DFT results

GGA-PBEsol predicts that Cu1 O4 Zn3 in Cm, monoclinic has a near-Fermi-level density of states (DOS, window half-width ≈ 0.2 eV) of 0.510 states/eV per atom.
HSE gives Ga2ScInO6 in R3 a calculated bandgap energy of 4.52 eV.
GGA-PBE gives Al1 Ga1 In2 P4 in P-4m2, tetragonal an incompressibility of 69 GPa.
GGA-PBEsol gives Hf1 Mo2 W2 Zr1 in Imm2, orthorhombic (at 3 GPa) a near-Fermi-level density of states (DOS, window half-width ≈ 0.2 eV) of 0.476 states/eV per atom.
GGA-PBE predicts that Hf1 Si2 Zr1 in Pmmn, orthorhombic has a cell volume per atom of 18.1 A^3/atom.
SevenNet-l3i5 (machine-learned potential) predicts that In1 N4 Sc1 Y2 in R3m, rhombohedral (-2.4% biaxial strain in the (0001) plane) has a cell volume per atom of 13.1 A^3/atom.
PET-OMAD-S (machine-learned potential) gives Hf1 N3 Ti2 in P-3m1, trigonal a shear modulus (VRH average) of 154.7 GPa, a VRH-averaged elastic modulus E of 385.9 GPa, an elastic stiffness coefficient c11 of 439.8 GPa, an elastic stiffness coefficient c12 of 125.2 GPa, an elastic stiffness coefficient c13 of 185.2 GPa and an elastic stiffness coefficient c33 of 419.0 GPa.
r²SCAN predicts that As1 Cu1 Pt1 S2 in Cmc21, orthorhombic has a calculated bandgap energy of 0.00 eV.
GGA-PBEsol gives Al1 In1 N4 Y2 in P3m1, trigonal (+0.5% biaxial strain in the (0001) plane) an E_strained − E_unstrained of 0.330 meV/atom and a mean biaxial stress (tension positive) of 0.732 GPa.
GFN1-xTB (tight binding) predicts that Mo2 Pt1 S8 Ti1 in P3m1, trigonal (remark: doubtful: it relaxed to a cell whose proportions differ from the given one's by over 8%) has a near-Fermi-level density of states (DOS, window half-width ≈ 0.4 eV) of 0.510 states/eV per atom.
GGA-PBEsol predicts that wurtzite gallium phosphide (+1.5% uniaxial strain along [1-100], other dimensions held) has an effective mass of electrons of 0.17 m_e. Measurements on GaP (F-43m) find an electron mass of 0.25 m_e (n-type, cyclotron mass, B along [100], pulsed-field cyclotron resonance).
PET-OMat-S (machine-learned potential) predicts that Ge1 Sn1 Te2 in P4/mmm, tetragonal (+2% biaxial strain in the (100) plane, other dimensions held) (remark: without LO-TO splitting) has a top zone-centre optical mode of 69 cm-1.